{"compound": "α-cristobalite SiO2(101) with 4.9 single silanols per nm²", "system": "reaction O-SiH2(NMe2)* + NH3 → O-SiH2(NH2)* + HNMe2 (co-reactant's ligand exchange; following O-H* + SiH2(NMe2)2 → O-SiH2(NMe2)* + HNMe2; the grafted Si is bonded to one O of the surface), 1.63 nm² cell", "method": "RPBE//r2SCAN+rVV10", "remark": "not checked against measurements", "adsorption energy before reaction (negative if bound) [eV]": -0.34, "reaction energy (from the separated reactants to the separated products) [eV]": -0.14, "reaction energy (from the separated reactants to the separated products, at the best site found) [eV]": -0.22, "reaction energy (from the separated reactants to the adsorbed products, before desorption) [eV]": -0.29, "desorption energy of the gaseous product [eV]": 0.15}